Compound & Case & Functional & Remark & Quadrupole coupling eQVzz/h of ⁹³Nb [MHz] \\
\hline
baddeleyite-type HfO$_2$ & niobium on the hafnium site next to tin on the hafnium site, charge -2, spin 1/2, about C1 symmetry, nucleus: Nb with 7 O at 1.95 to 2.28 Å, part of the defect and with the most spin & DD-PBE0 on HSE06 geometries & not checked against measurements & -107 \\